Calculated properties

The etch step *TiF3 + HF(g) → *TiF3-F + H (on 1 O), where F is shared with Ti, Sr and Sr (HF splitting its H-F bond; once the site has reacted with 3 HF) on bare (001) face of tetragonal-phase SrTiO3, terminated by a TiO2 plane (1.21 nm² surface cell) was studied in r2SCAN+rVV10 (remark: other bonds change too; the product isn't quite the equation's), where its change in zero-point energy from the separated reactants to the product equals 0.11 eV.
The etch step (*Ge)2(*GeH)Ge(OH) + HBr(g) → (*Ge)2(*GeH)GeBr + H2O(g) (HBr replacing OH) on Ge(100)-(2×1), with one OH and one H on each dimer, and every OH on the same side of the row (at the Ge that starts bonded to O at 1.80, Ge at 2.44, Ge at 2.45 and Ge at 2.52 Å, whose 1.80 Å bond breaks, 1.28 nm² cell) was studied in r2SCAN+rVV10, where its ΔE_ZPE (separated reactants → separated products) equals 0.07 eV.
Within r2SCAN+rVV10, the reaction In(CH3)2* + H* → InCH3* + CH4(g) (elimination from an adsorbed fragment; the group's CH3 leaves with the other site's H) at two bonded surface atoms (Al-H and N-In(CH3)2) on otherwise adsorbate-free AlN(10-10) (1.23 nm² supercell) (remark: other bonds change too; the surface rearranged as it relaxed) is found to have a zero-point correction to the reaction energy to the separated products of 0.03 eV.
Within r2SCAN+rVV10, the etch step (*N)3SiF + Cl(g) → (*N)2SiClF + *N• (Cl• breaking the Si-N back bond, from the Si side) on a-Si3N4 (4.3 F nm⁻², 4.3 NH nm⁻²) (initial bond lengths at the reacting Si: Si–F 1.58, Si–N 1.73, 1.77 and 1.80 Å, cleaved bond 1.80 Å, 1.16 nm² supercell) (remark: its edge-sharing tetrahedra may be unusually reactive; one patch of a glass that a learned potential made; one site of one small amorphous model; the surface is metastable, as it has a lower form; without the halogen atom's spin-orbit coupling) is found to have a zero-point vibrational energy (ZPVE) contribution to the reaction energy from isolated reactants to product of 0.02 eV.
Within r2SCAN+rVV10, the ligand transfer O* + SOCl2 → O-SOCl* + Cl*, which hands Cl to a top Sc atom (originally bonded to 5 O) on bare bixbyite Sc2O3(111) (1.67 nm² cell) (remark: the ligand ends on another atom) is found to have a change in zero-point energy from the separated reactants to the product of 0.04 eV.
The etch step *AsH + HF(g) → F (on 1 In) + *AsH-H (HF splitting its H-F bond; once the site has reacted with 1 HF) on pristine InAs(110) (1.57 nm² surface cell) was studied in r2SCAN+rVV10 (remark: the product is barely a minimum), where its zero-point vibrational energy (ZPVE) contribution to the reaction energy from isolated reactants to product equals 0.00 eV.
Within r2SCAN+rVV10, the etch step *OH + *OH → *O + H2O(g) (H2O forming from OH and a neighbouring OH; once the site has reacted with 2 HBr) on m-ZrO2(001), clean surface (1.07 nm² surface cell) (remark: the initial surface may have a lower form; the surface is metastable, as it has a lower form) is found to have a zero-point correction to the reaction energy to the separated products of -0.10 eV.
The reaction Ge-O + HBr → Ge-Br + H-O of one molecule with one Ge-O bond in amorphous GeO2 (at one 1.74 Å bond picked for a low transition state, with the attacked Ge bonded to 4 O, and the leaving O to 2 Ge at an angle of 131° to the bond) was studied in r2SCAN+rVV10 (remark: a learned potential made the glass; the attacked bond doesn't fully break), where its reaction-energy zero-point correction ΔZPE (free gas and pristine glass as reference) equals 0.13 eV.